Computed values

Compound, System, Theory, Remark, Resonance frequency for phonon scattering [THz]
beta-SiC, "Zr substituting for C, charge state 0, optimized geometry with off-center Zr, similar to an interstitial-vacancy complex", r²SCAN + T-matrix, not checked against measurements, 2.9